r2SCAN+rVV10 predicts that a slab model of the tetragonal HfO₂ (110) surface (P42/nmc, free-standing, 6 cation layers) (reference cell for hkl: 3.6 × 3.6 × 5.2 Å, adsorbate loading per face: 2 H₂O per 26 Å²) (remark: not checked against measurements; it may have no barrier to the lower form; only metastable) has an E_form from bulk monoclinic P21/c and free molecular H₂O at 0 K of 61.0 meV per cation and an E_rel with respect to the lowest minimum located for this film of 28 meV per cation. one-shot HSE06 on r2SCAN+rVV10 orbitals and geometries gives a slab model of the tetragonal ZrO₂ (110) surface (P42/nmc, free-standing, 8 cation layers) (reference cell for hkl: 3.6 × 3.6 × 5.2 Å, adsorbate loading per face: 2 H₂O per 26 Å²) (remark: not checked against measurements) an E_form from bulk monoclinic P21/c and free molecular H₂O at 0 K of 73.3 meV per cation and an E_rel of the parent crystal (reference: bulk monoclinic P21/c) of 96.6 meV per cation. r2SCAN+rVV10 predicts that a slab model of the tetragonal Hf₀.₅Zr₀.₅O₂ (112) surface (P42/nmc, free-standing, 8 cation layers) (1 H₂O adsorbed on each side of the slab per 37 Å² cell, Hf and Zr on alternating planes, indexed to a 3.6 × 3.6 × 5.2 Å bulk cell) (remark: not checked against measurements; it may have no barrier to the lower form; only metastable) has an E_form from bulk monoclinic P21/c and free molecular H₂O at 0 K of 351.9 meV per cation and an E_rel with respect to the lowest minimum located for this film of 11 meV per cation.